Within r²SCAN+rVV10, the short-circuited Al/PbTiO₃/Al heterostructure (tetragonal P4mm film, all layers (001)-oriented) (17 cation planes thick, ending in TiO2, fcc Al strained to fit the film, abrupt single-domain model, planes counted from the interface that the polarization points away from) (remark: not checked against measurements) is found to have a mean net Bader charge on the cations of cation layer 13 of 2.28 e, a mean net Bader charge on the cations of cation layer 14 of 1.42 e, a mean net Bader charge on the cations of cation layer 15 of 2.26 e, a mean net Bader charge on the cations of cation layer 16 of 1.40 e and a mean net Bader charge on the cations of cation layer 17 of 1.83 e.
Within rev-vdW-DF2 on r²SCAN+rVV10 geometries, the reaction Si-CH3 + NH3 → Si-NH2 + CH4 of one molecule with one Si-CH3 bond in organosilicate glass (SiCOH) with two methyl groups to three Si (modelled as Si27C18O45H54) (at one 1.83 Å bond picked for a low transition state, with the attacked Si bonded to 3 O and 1 C, and the leaving C to 3 H and 1 Si at angles of 110°, 110° and 112° to the bond) (remark: not checked against measurements; the glass is a bond-switching model) is found to have a reactant complex energy with respect to the isolated molecule and the empty glass of 0.34 eV.